DFT results

Within r2SCAN+rVV10, a film of P6_3/mmc Li3P(0001) on Fm-3m CeO2(111) is found to have a work of separation (WoS) of 0.918 J/m2, a minimum interfacial distance of 1.88 angstrom and an interfacial dipole energy of -1.21 eV. monolayer GeS on Pd(111) was studied in r2SCAN+rVV10 with HSE06 band edges (remark: this method failed a lab check: a barrier's change between two contacts, against spectra), where its electron Schottky barrier equals 1.03 eV and its hole Schottky barrier equals 1.36 eV. a film of Im-3m Nb(110) on Pnma Ca2Sn(100) was studied in r2SCAN+rVV10, where its minimum interfacial distance equals 2.70 angstrom and its interfacial dipole energy equals 2.51 eV. Within r2SCAN+rVV10, P63mc PbI2(0001) on F-43m GaAs(110), fit 2 is found to have a work of separation (WoS) of 0.204 J/m2, a minimum interfacial distance of 3.81 angstrom and an interfacial dipole energy of -0.146 eV.